First-principles data

[r2SCAN+rVV10] clean Cu(111), (cyclopentadienyl)tris(dimethylamido)hafnium adsorbed on a full inhibitor layer of CF3COOH (bound by CF3COOH → C2O2F3* + ½ H2; 6.1 per nm²), less one molecule per cell,, 1.48 nm² cell (remark: the adsorbed precursor is ionized, so this holds only at about one per cell): nearest-neighbor distance from the molecule's H to inhibitor F = 2.47 Å, Hf height of the precursor above the pristine layer's top heavy atom = 3.8 Å, net charge of the adsorbed molecule by Bader charge analysis = 0.49 e